Computed values

Task: estimate the DFT-LDA result for polar orthorhombic HfO2 (space group Pca2_1) with 3.12% of the cations replaced by Sc and 3.12% by Nb (σ = 0, Hf30ScNbO64 SQS (one configuration), lowest path found for P reversal of 32 f.u., no constraint on the path) (remark: not checked against measurements).
Answer: polarization switching barrier 56.4 meV per formula unit

Q: What does rev-vdW-DF2 give for Ti(N(CH3)2)Cl2 on N/Ti-terminated TiN(100)?
A: The q_Bader(ads) is -0.27 e, the ΔΦ (after minus before adsorption) at one adsorbate per 1.07 nm² is 0.26 eV and the maximum harmonic vibrational wavenumber of the adsorbate is 3047 cm^-1.

Q: What does a collision-limit estimate on CCSD(T)//PBE0-D3(BJ) give for the gas-phase reaction MnCp(CO)2(NMe3) → MnCp(CO)(NMe3) + CO (remark: not checked against measurements; a ground state's spin is unsure)?
A: The upper bound on log10(k∞/s⁻¹) at 200 °C is 0.3, the upper bound on log10(k∞/s⁻¹) at 300 °C is 3.7 and the upper bound on log10(k∞/s⁻¹) at 400 °C is 6.1.

Q: What does optB88-vdW//rev-vdW-DF2 give for the reaction Al(CH3)2I* → Al(CH3)I* + CH3* on Al-terminated γ-TiAl(110) (remark: the same calculation in rev-vdW-DF2 missed its lab check; a reactant or product has no intact minimum)?
A: The apparent activation energy relative to the gas-phase reactant is -1.36 eV.